Simulation summary

According to a mean-field microkinetic model on r2SCAN+rVV10//rev-vdW-DF2 (worse than guessing on published processes), Ni(CO)$_{4}$/SiH$_{4}$/H$_{2}$ thermal ALD of NiSi (dosed in that order) on Ni/Si-terminated NiSi(111) (doses: 10 Pa for 2 s then 100 Pa for 10 s then 100 Pa for 10 s, with 5 s purges) (remark: this model missed its lab check; growth from the precursor alone may be false; the model has no sink for the precursor's carbon, so any that stays limits growth; no growth of NiSi, with solid C favoured; that may be false, as this functional puts deposition too far uphill; not yet steady) has a net Ni growth per cycle (100 °C) of 0.00 atoms/nm² and a net Si growth per cycle (100 °C) of 0.00 atoms/nm².
At the a mean-field microkinetic model on optB88-vdW//rev-vdW-DF2 (worse than guessing on published processes) level, the thermal ALD process for NiSi$_{2}$ with NiCl$_{2}$ as the first precursor and SiH$_{2}$I$_{2}$ as the second reactant on Si-terminated NiSi$_{2}$(111) (doses: 10 Pa for 2 s then 100 Pa for 10 s, with 5 s purges) (remark: this model missed its lab check; growth from the precursor alone may be false; some by-products' volatility is assumed; saturation is unsure, as dense layers rebuild the surface; unlimited, CVD-like growth from an endless supply of gas, off the film's composition, with solid NiCl2 favoured; not yet steady) shows a net Ni growth per cycle (300 °C) of 0.26 atoms/nm² and a net Si growth per cycle (300 °C) of 0.00 atoms/nm².
According to a mean-field microkinetic model on r2SCAN+rVV10//rev-vdW-DF2 (worse than guessing on published processes), thermal ALD of Ni2Si on Ni-terminated δ-Ni2Si(100) (axes b < a < c) from Ni(dmap)2, then SiH3CH3 (doses: 10 Pa for 2 s then 100 Pa for 10 s, with 5 s purges, dmap: 1-dimethylamino-2-propoxide) (remark: this model missed its lab check; growth from the precursor alone may be false; the model has no sink for the precursor's carbon, so any that stays limits growth; saturation is unsure, as dense layers rebuild the surface; no growth of Ni2Si, with solid SiO2 favoured; that may be false, as this functional puts deposition too far uphill) has a net Ni growth per cycle (200 °C) of 0.00 atoms/nm², a net Si growth per cycle (200 °C) of 0.00 atoms/nm², a net Ni growth per cycle (300 °C) of 0.00 atoms/nm², a net Si growth per cycle (300 °C) of 0.00 atoms/nm², a net Ni growth per cycle (400 °C) of 0.00 atoms/nm² and a net Si growth per cycle (400 °C) of 0.00 atoms/nm².